polar orthorhombic (Pca21) Hf0.5Zr0.5O2 with La on 12.5% of the cation sites and compensating vacancies on 3.12% of the O sites, stress-free, one quasi-random Hf14Zr14La4O62 cell, lowest unconstrained path found for polarization reversal in 32 formula units | GGA-PBEsol (remark: not checked against measurements) | switching barrier 70.5 meV per formula unit
an O vacancy near the interface of amorphous Al2O3 on amorphous SiO2, 3.1 Å into the amorphous SiO2 from interface 1, at a site bonded to 2 Si | r²SCAN (remark: one site in one model; includes a wider rearrangement of the stack; the same calculation in HSE06 missed its lab check) | transition level above valence band of amorphous Al2O3 (+2/0) 1.09 eV